Computed values

We ran MS-PBEl on a neutral S-on-As antisite in La6As2SeS3 (C2/m) (36-atom cell) and found that its D(E) averaged from about 0.4 eV below to about 0.4 eV above EF is 0.474 states/eV per atom.
When the (11-20) face of vanadium tin oxide (VSnO2) (No. 166) (9.1 Å film) is calculated with GGA-PBEsol (remark: doubtful), the surface energy γ is 0.55 J/m2.
We ran r²SCAN on the (11-20) surface of 3R-CaGe2 (R-3m) (5.9 Å film) and found that its surface energy γ is 0.96 J/m2.
When a two-dimensional structure of barium vanadium fluoride (BaV2F12) (No. 1) (2 layers) is calculated with rVV10, the valence band maximum below the vacuum level is 10.01 eV.
We ran r2SCAN+SOC on the (101) face of Ta-Mo compound Ta5Mo4 (No. 139) (12.1 Å film) and found that its work function φ is 3.82 eV.
We ran optB88-vdW on the (101) surface of V5Ir4Pt (P4/mmm) (10.7 Å film) and found that its D(E) averaged from about 0.2 eV below to about 0.2 eV above EF is 0.981 states/eV per atom.
We ran SevenNet-0 (machine-learned potential) on the Hf-Rh-Co-Al compound Hf3RhCo2Al3 (No. 189) and found that its isotropic shear modulus μ (Hill approximation) is 31.79 GPa, its Young's modulus (Voigt–Reuss–Hill average) is 88.65 GPa, its elastic stiffness coefficient c11 is 184.1 GPa, its elastic stiffness coefficient c12 is 127.5 GPa, its elastic stiffness coefficient c13 is 123.0 GPa and its elastic stiffness coefficient c33 is 151.8 GPa.
When the (100) surface of W3MoC4 (Imm2) (4.3 Å film) is calculated with PET-OMat-S (machine-learned potential), the surface energy γ is 3.62 J/m2.
When Ca4N2ClI (No. 166) is calculated with HSE12s, the calculated direct band gap is 3.566 eV.
When a Pd-for-Pt substitution in Nb-Mo-Pt compound NbMo5Pt2 (No. 115) (1 in 8) is calculated with r²SCAN, the D(E) averaged from about 0.4 eV below to about 0.4 eV above EF is 1.018 states/eV per atom.
We ran r²SCAN on the Pt-Ni-Cu-Al compound Pt2Ni3CuAl6 (No. 8) and found that its lattice constant a is 12.51 Å, its lattice constant b is 4.162 Å and its c-axis lattice parameter is 7.253 Å.
We ran r²SCAN on Cd substituting for Na in Rb2NaAsF6 (Fm-3m) (1 in 4) and found that its calculated largest Eg near the Fermi energy is 2.954 eV and its calculated electronic gap between occupied and empty levels is 0.000 eV.
We ran r²SCAN on a vanadium-for-Si substitution in B20 NiSi (No. 198) (1 in 16) and found that its substitution energy E_sub is -0.32 eV.
When BaSrZrMnO6 (No. 216) is calculated with r²SCAN (remark: not the ground state), the magnetization M is 0.30 μB per atom.
We ran GGA-PBEsol on Er2Sn2O7 pyrochlore and found that its largest single-site spin moment (m_max) is 2.851 Bohr magnetons.
We ran WC on Bi substituting for Au in Ba2AuS3 (C2/m) (1 in 5) (remark: doubtful: it includes the strain energy of another functional's geometry) and found that its substitution energy E_sub is 0.29 eV.
When sodium silver thallium sulfide (Na2AgTl3S6) (No. 12) is calculated with HSE, the formation energy is -0.43 eV per atom.
When a neutral missing N atom in LaSc2NO2 (No. 164) (24-atom cell) is calculated with GGA-PBEsol, the D(E) averaged from about 0.4 eV below to about 0.4 eV above EF is 0.350 states/eV per atom.
We ran vdW-DF3-opt1 on the Ca-La-Cu compound Ca2LaCu (No. 99) (remark: doubtful: it includes the strain energy of another functional's geometry) and found that its formation energy is -0.02 eV per atom.
When an Au-for-Mg substitution (site 2 of 2) in magnesium zinc oxide (Mg3Zn5O8) (No. 42) (1 in 6) is calculated with HSE06+D3(BJ), the calculated largest Eg near the Fermi energy is 1.570 eV, the calculated electronic gap between occupied and empty levels is 1.570 eV, the total spin moment ms of the cell is 1 Bohr magnetons and the largest single-site spin moment (m_max) is 0.501 Bohr magnetons.
We ran GGA-PBEsol on Ag substituting for Pb in PbTi3O7 (P21/m) (1 in 4) and found that its total spin moment ms of the cell is 0.999 Bohr magnetons and its largest single-site spin moment (m_max) is 0.370 Bohr magnetons.
When magnesium zinc oxide (MgZnO2) (No. 156) is calculated with r²SCAN, the lattice constant a is 3.260 Å and the c-axis lattice parameter is 15.42 Å.
When the (100) face of Fe-Co-Ni compound FeCo4Ni8 (No. 12) (11.6 Å film) is calculated with r²SCAN, the magnetization M is 1.25 μB per atom.
When a Cl-for-S substitution in cesium actinium sulfide (CsAcS2) (No. 166) (1 in 14) is calculated with PET-OMat-S (machine-learned potential), the substitution energy E_sub is -0.34 eV.
We ran r2SCAN+rVV10 on a neutral In-on-Pd antisite defect in platinum palladium indium germanide (PtPd4InGe) (No. 123) (28-atom cell) and found that its D(E) averaged from about 0.4 eV below to about 0.4 eV above EF is 0.204 states/eV per atom.
When Li substituting for Al (site 2 of 2) in D022 VAl3 (I4/mmm) (1 in 27) is calculated with OFR2 (remark: doubtful: the average over energy may be far from the value at the Fermi level itself, and can even change the other way), the D(E) averaged from about 0.4 eV below to about 0.4 eV above EF is 0.360 states/eV per atom.
We ran LAK on ZnScAlSnN4 (Pm) and found that its mean atomic volume is 13.3 Å³/atom.
When the Ti-Fe-Rh compound Ti5Fe4Rh (No. 123) is calculated with SevenNet-0 (machine-learned potential), the lowest Γ-point phonon frequency excluding acoustic modes (imaginary reported as negative) is 34.56 cm-1.
We ran r2SCAN+D3(BJ)-ATM on the (010) surface of MgAg5Ga6 (C2/m) (13.2 Å film) and found that its surface energy γ is 0.91 J/m2.
We ran optPBE-vdW on Ru substituting for V in alpha-Cu3V2O8 (P-1) (1 in 4) and found that its total spin moment ms of the cell is 1.003 Bohr magnetons and its largest single-site spin moment (m_max) is 0.514 Bohr magnetons.
We ran PET-OMat-S (machine-learned potential) on the Sc-Zr-In compound ScZr2In3 (No. 65) and found that its bulk modulus is 81 GPa.
We ran r²SCAN on the (100) face of Fe-Zn-Ga compound Fe4ZnGa (No. 12) (10.5 Å film) and found that its D(E) averaged from about 0.2 eV below to about 0.2 eV above EF is 0.451 states/eV per atom, its near-EF spin polarization is -21.43 % and its largest single-site spin moment (m_max) is 2.979 Bohr magnetons.